Simulation summary

HSE06 (partly with r²SCAN force constants) + T-matrix and Boltzmann transport run on 4H-silicon carbide, C-site O (O_C), 4H phase, O displaced from the C h site on relaxation, 1×10²⁰ neutral defects per cm³ (remark: the same calculation in r2SCAN missed its lab check; from a small supercell, whose images affect the defect strongly) finished: average rate of phonon scattering by defects at 2 THz = 1.6 ns⁻¹, average rate of phonon scattering by defects at 3 THz = 18 ns⁻¹, average rate of phonon scattering by defects at 4 THz = 250 ns⁻¹, average rate of phonon scattering by defects at 6 THz = 130 ns⁻¹, average rate of phonon scattering by defects at 8 THz = 110 ns⁻¹, average rate of phonon scattering by defects at 12 THz = 110 ns⁻¹